Simulation summary

Q: What does Boltzmann equation in r2SCAN give for delafossite CuRhO2 [R-3m] (temperature: 300)?
A: The mean lattice thermal conductivity in r2SCAN at 300 K is 80.3 W/(m K), the lattice thermal conductivity in its worst direction at 300 K by the Boltzmann equation in r2SCAN is 78.35 W/(m K), the ratio of the best direction's lattice thermal conductivity to the worst's at 300 K by the Boltzmann equation in r2SCAN is 1.04, the mean width of the phonons, as a share of their frequency, at 300 K by the Boltzmann equation in r2SCAN is 0.5 % and the share of the lattice thermal conductivity that is tunnelling between modes at 300 K by the Boltzmann equation in r2SCAN is 0.0 %.

Task: estimate the r2SCAN+rVV10 result for hexagonal Na₃Bi [P6₃/mmc].
Answer: volume 30 Å³/atom

Q: What does strained cells' stresses (r2SCAN+rVV10) give for PbGeTe2 [R3m] (temperature: 600, carriers: holes, doping: 19)?
A: The longitudinal modulus, as AMSET was given it is 64 GPa.

Task: estimate the GGA-PBEsol result for Ca₂MgPt₂ [Immm].
Answer: phonon-limited resistivity at 300 K 9 μΩ cm

Task: estimate the r²SCAN result for CaVO2F3 [Cc].
Answer: net moment 0.0 μB/atom

Q: What does r²SCAN give for LiTi₂MoIn₂ [P4/mmm] (remark: the magnetic order is undecided)?
A: The largest atomic moment is 0.18 μB, the magnetisation is 0.03 T, the size of the spin polarisation at Fermi level is 13 % and the lead of parallel spins over the best other order is 1 meV per magnetic atom.

Task: estimate the GGA-PBEsol result for Zr₄Nb₅Al₃ [Amm2].
Answer: density 6.69 g/cm³ and states at Fermi level 0.97 per eV per atom

Task: estimate the an independent-particle absorption spectrum (r2SCAN, shifted to HSE06's gap) result for Na₂HfF₆ [P3̄1m] (gap: HSE06, wavelength: 589, thickness: 500) (remark: on HSE06's gap).
Answer: absorption coefficient at 589 nm 0.00 per μm, limiting solar efficiency of a film 500 nm thick 0.0 %, refractive index at 589 nm 1.43, birefringence at 589 nm 0.004 and Abbe number 92.0

Q: What does r²SCAN give for TaNb3O10 [P1]?
A: The electronic permittivity is 5.53, the lowest optical vibration at Γ is 99 cm⁻¹ and the highest vibration at Γ, with the longitudinal shift is 975 cm⁻¹.

Q: What does r²SCAN give for Dy₃BiGe₃S₁₂ [Cc]?
A: The density is 5.17 g/cm³ and the energy above competing phases is 23 meV/atom.

Task: estimate the r²SCAN result for ScNbSnB2 [P3m1].
Answer: density 6.55 g/cm³, energy above competing phases 93 meV/atom, cohesive energy 5.92 eV/atom and states at Fermi level 0.39 per eV per atom

Q: What does r²SCAN give for HfCu₂Si₂ [I4/mmm]?
A: The lowest plasma frequency of any direction is 2.61 eV, the highest plasma frequency of any direction is 3.44 eV, the root-mean-square Fermi velocity is 5.17 10⁵ m/s, the resistivity times mean free path is 28.0 10⁻¹⁶ Ω m², the resistivity times mean free path, along the best axis is 24.5 10⁻¹⁶ Ω m² and the resistivity times mean free path, along the worst axis is 39.2 10⁻¹⁶ Ω m².

Task: estimate the HSE06, on the structure from r2SCAN, of the electrons alone, at long wavelengths result for BaC₄O₄ [I4̄m2].
Answer: birefringence in HSE06 0.354 and refractive index in HSE06 1.652

Q: What does HSE give for HgZn₂(PO₄)₂ [P1̄]?
A: The calculated least direct gap is 4.95 eV and the calculated band gap with spin-orbit coupling is 4.72 eV.

Q: What does r²SCAN give for AgBiSnS₃ [Pmc2₁]?
A: The energy of formation is -0.3 eV/atom.

Task: estimate the r²SCAN result for YIn₇P₈ [F4̄3m].
Answer: volume 27 Å³/atom

Q: What does r²SCAN give for Ca₃Pb₄Ge [I4/mcm]?
A: The net moment is 0.0 μB/atom.

Q: What does HSE give for RbAcO₂ [R3̄m]?
A: The volume is 21 Å³/atom.

Q: What does GGA-PBEsol give for LuAu2 [I4/mmm]?
A: The phonon-limited resistivity at 300 K is 8 μΩ cm.

Task: estimate the HSE result for Hg₃Ga₂S₂Br₄ [P1̄].
Answer: calculated least direct gap 3.03 eV

Task: estimate the r2SCAN+rVV10, averaged at 300 K result for Tl₃SeCl [Cmcm].
Answer: mean hole mass 0.25 mₑ

Q: What does r2SCAN, of the electrons alone, at long wavelengths give for NaCaBO₃ [P6₃/m]?
A: The refractive index is 1.626 and the birefringence is 0.033.

Q: What does r2SCAN+D4 give for HgPtO₂ [C2/m]?
A: The holes' least distance to the next band, among the states near their edge is 0.27 eV, the hole mass in the lightest direction is 1.15 mₑ, the hole mass in the heaviest direction is 5.40 mₑ, the holes' distance to the next band at their edge is 0.85 eV, the ratio of the heaviest to the lightest hole mass within the layers is 1.6 and the hole mass in the lightest direction within the layers is 1.15 mₑ.

Q: What does r2SCAN+rVV10, from the optical spectrum give for ScRhP [Pnma]?
A: The plasma energy of the free electrons is 2.93 eV.